DFT results

| compound | symmetry | case | method | result | measured |
|---|---|---|---|---|---|
| trigonal Hf(TeO₃)₂ | P3 | - | LDA | density 6.98 g/cm³ | - |
| RbNaBr2 | R-3m | - | r2SCAN | density 3.34 g/cm³; energy above competing phases 29 meV/atom; cohesive energy 2.99 eV/atom | - |
| hexagonal CaBeC | P6₃/mmc | - | r2SCAN | density 2.74 g/cm³; cohesive energy 4.50 eV/atom; states at Fermi level 0.10 per eV per atom | - |
| monoclinic AgCdVO₄ | Cm | - | r2SCAN | density 5.79 g/cm³; energy above competing phases 48 meV/atom; cohesive energy 4.57 eV/atom | - |
| NaVO3 | Cc | - | r2SCAN | density 3.66 g/cm³; cohesive energy 5.29 eV/atom | NaVO3 (β, metamunirite, Pnma): density = 2.877 g/cm³ (synthetic, specific gravity) |
| KSr3TaO6 | R-3c | - | r2SCAN | density 5.71 g/cm³; energy above competing phases 22 meV/atom; cohesive energy 5.81 eV/atom | - |
| monoclinic K₃Pd₄Bi₄ | Pm | - | r²SCAN+rVV10 | density 7.11 g/cm³; energy above competing phases 85 meV/atom; cohesive energy 3.11 eV/atom; states at Fermi level 0.30 per eV per atom | - |
| hexagonal LiRh₂Sb | P6₃/mmc | - | r2SCAN | density 8.81 g/cm³; energy above competing phases 286 meV/atom; cohesive energy 4.06 eV/atom; states at Fermi level 0.78 per eV per atom | - |
| rhombohedral TaNCl | R3̄m | - | r²SCAN+rVV10 | density 7.96 g/cm³; cohesive energy 6.18 eV/atom; states at Fermi level 0.276 per eV per atom | - |
| monoclinic ZnGa₂P₄ | C2 | - | r2SCAN | density 3.95 g/cm³; energy above competing phases 18 meV/atom; cohesive energy 3.38 eV/atom | - |
| rhombohedral ScZrMoAl₃ | R3̄m | - | PBEsol | density 4.92 g/cm³; states at Fermi level 0.69 per eV per atom | - |
| 2H-WSe2 | P63/mmc | - | r2SCAN | density 8.69 g/cm³; energy above competing phases -613 meV/atom; cohesive energy 4.95 eV/atom | density = 9 g/cm³ (hexagonal), cohesive energy = 5.13 eV per atom (heats of formation) |
| monoclinic TiAs₂O₇ | C2/c | - | r2SCAN | density 4.07 g/cm³; energy above competing phases -47 meV/atom; cohesive energy 4.92 eV/atom | - |
| monoclinic Cs₂GeTe₂S | C2/m | - | r²SCAN+rVV10 | density 4.34 g/cm³; energy above competing phases 17 meV/atom; cohesive energy 3.20 eV/atom | - |
| rhombohedral RbGeCl₃ | R3c | - | r2SCAN | density 2.81 g/cm³; cohesive energy 3.19 eV/atom | - |
| monoclinic PbLaAlS₄ | P2₁ | - | r2SCAN | density 4.83 g/cm³; cohesive energy 4.69 eV/atom | - |
| Tl3Sb | Pm-3m | - | r2SCAN | density 10.05 g/cm³; energy above competing phases 51 meV/atom; cohesive energy 2.20 eV/atom; states at Fermi level 0.52 per eV per atom | - |
| monoclinic Te₆O₁₁Cl₂ | P2₁ | - | r2SCAN | density 5.00 g/cm³; energy above competing phases 34 meV/atom; cohesive energy 3.50 eV/atom | Te6O11Cl2 (Cmcm): density = 5.52 g/cm³ (X-ray density) |
| cubic Dy₄Rh₅Bi₄ | P4̄3m | - | r2SCAN | density 11.34 g/cm³; states at Fermi level 0.562 per eV per atom | - |
| NaGaGe₂O₆ pyroxene | - | - | r2SCAN | density 4.87 g/cm³; energy above competing phases -6 meV/atom; cohesive energy 4.82 eV/atom | - |
| triclinic Tl₂(IO₃)I | P1̄ | spin polarization neglected | r²SCAN+rVV10 | density 7.18 g/cm³; cohesive energy 2.92 eV/atom | - |
| rhombohedral RbGeBr₃ | R3̄ | - | r²SCAN+rVV10 | density 3.58 g/cm³; energy above competing phases 58 meV/atom; cohesive energy 3.00 eV/atom | - |
| orthorhombic PdAsS | Pmn2₁ | - | r2SCAN | density 6.40 g/cm³; energy above competing phases 26 meV/atom; cohesive energy 3.69 eV/atom; states at Fermi level 0.55 per eV per atom | - |
| NaTcP2 | P63/mmc | - | r2SCAN | density 4.48 g/cm³; energy above competing phases 21 meV/atom; cohesive energy 4.08 eV/atom | - |
| La10Dy2Al3Sn | Pmm2 | - | r2SCAN | density 6.48 g/cm³; energy above competing phases 23 meV/atom; states at Fermi level 1.02 per eV per atom | - |
| La3Al2Si2 | Immm | - | PBEsol | density 5.06 g/cm³; states at Fermi level 0.81 per eV per atom | - |
| tetragonal PaH₂ | I4/mmm | - | r2SCAN | density 11.37 g/cm³; energy above competing phases 66 meV/atom; cohesive energy 3.98 eV/atom; states at Fermi level 0.85 per eV per atom | - |
| trigonal Tl₂CdBr₈ | P3̄ | - | rev-vdW-DF2 | density 4.77 g/cm³; energy above competing phases 66 meV/atom | - |
| Ti2PdSb3 | P-4m2 | - | r2SCAN | density 7.73 g/cm³; energy above competing phases 115 meV/atom; cohesive energy 3.95 eV/atom; states at Fermi level 0.61 per eV per atom | - |
| tetragonal TiNi₂Si₂ | I4/mmm | - | r2SCAN | density 5.78 g/cm³; cohesive energy 5.31 eV/atom; states at Fermi level 0.708 per eV per atom | - |
| BaCoRuAs2 | I-4m2 | - | r2SCAN | density 7.24 g/cm³; energy above competing phases 13 meV/atom; cohesive energy 4.47 eV/atom; states at Fermi level 0.44 per eV per atom | - |
| Rb3LuGe3O9 | P212121 | - | r2SCAN | density 4.52 g/cm³; cohesive energy 4.94 eV/atom | - |